{"compound": "hydroxylated α-Al2O3(0001) (15.3 bridging OH/nm²)", "system": "C atom (in C2H6AlO; bonded to 3 H and O) of the adsorbed product of the step O-AlMe2* + H2O2 → O-AlMe(OMe)* + H2O (earlier: AlMe3 monomer binds at O-H and loses Me as CH4), surface concentration Γ = 0.73 nm⁻²", "method": "r2SCAN+rVV10", "remark": "the product may have lower forms", "minimum C–H bond length [Å]": 1.09, "longest C–H bond length [Å]": 1.10, "bond distance R(C–O) [Å]": 1.41, "height above the topmost non-hydrogen atom of the adsorbate-free surface [Å]": 3.2}
{"compound": "a-InGaO (In:Ga = 2:1)", "system": "O atom (neighbours Ga at 1.88 Å (which has 5 O), In at 2.03 Å (4 O), In at 2.28 Å (6 O), In at 2.31 Å (6 O); 3.87 Å from the defect) at an O vacancy (charge +2; the missing O was bonded to 2 In and 1 Ga; nearest metals Ga at 2.0 Å, In at 2.0 Å, In at 2.5 Å, In at 3.4 Å and In at 3.4 Å)", "method": "r2SCAN with half a core hole", "remark": "such values missed their lab check; a learned potential made the glass", "O K-edge XAS onset shift vs. the same atom in the defect-free structure [eV]": -0.41, "O K-edge NEXAFS centroid shift referenced to the same atom without the defect [eV]": -0.17}